According to B3LYP-D4/C-PCM, the second intermediate in the aqueous cleavage of the Si-O bond of SiF3-OSi(OSiH3)3 (a cluster model of SiO2) by F⁻ (3 further explicit waters, etchant at 1 mol/L, associative path; at this point: adduct) has a length of the Si–O bond to the leaving group of 1.742 Å.

According to B3LYP-D4/C-PCM, the second intermediate in the aqueous cleavage of the Si-O bond of Si(CH2Cl)(OH)2-OSiH3 (a cluster model of a low-k film or a silane's monolayer) by HF with H3O⁺ (3 further explicit waters, etchant at 1 mol/L, its parts already together, associative path; at this point: adduct) has a length of the Si–O bond to the leaving group of 1.884 Å, a Si–F bond distance (new bond) of 1.686 Å and an angle between the newly bound group and the leaving group at the reaction center of 173 deg.